Formula & Symmetry & Case & Functional & Remark & Result & measured \\
\hline
AlCu & R-3m, #166 & +2.4% uniaxial strain parallel to [0001] & PBEsol & - & lattice constant a 2.733 Å; length of lattice vector c 12.51 Å; calculated density 5.575 g/cm3; average nearest-neighbor distance ⟨d$_{NN}$⟩ 2.614 Å; minimum first-shell coordination distance d$_{min}$ of Al 2.614 Å; d$_{max}$ from Al to its first coordination shell 2.733 Å & unstrained AlCu (η, C2/m): density 5.31 g/cm³ \\
Bi$_2$Te & P-3m1, #164 & - & PET-OMat-S (machine-learned potential) & - & volume per atom 36.3 A^3/atom & - \\
GaAlN2 & P3m1 & P3m1 order with 25% unlike pairs & HSE06 & - & theoretical E$_{gap}$ 3.89 eV & - \\
In$_4$Ga$_3$BN$_8$ & Pm, #6 & - & PBE & - & hole eff. mass (directional harmonic avg.) 0.149 m_e & - \\
ordered Ta$_{0.5}$Nb$_{0.5}$Co$_2$ & R-3m, #166 & spin-restricted & BLYP & - & electronic DOS in a window of about ±0.4 eV centered on the Fermi energy 1.468 states/eV per atom & - \\
Mn3Fe3Ni4 & P4/mmm & +3.6% uniaxial strain along [110] & PBEsol & doubtful & electronic DOS in a window of about ±0.2 eV centered on the Fermi energy 1.186 states/eV per atom; spin polarization near E$_F$ 31.66 %; largest atomic spin magnetic moment 2.501 μB; E(ε) − E(0) 7.737 meV atom⁻¹; axial stress under uniaxial loading (tensile positive) 6.505 GPa & - \\
KCo2Nb3O10 & P4/mmm & - & r2SCAN & - & magnetic moment 0.38 μB/atom & - \\
GeSi$_5$C$_5$Sn & R3, #146 & +2% (0001) biaxial strain & MS2 & doubtful & hole eff. mass (directional harmonic avg.) 0.671 m_e & - \\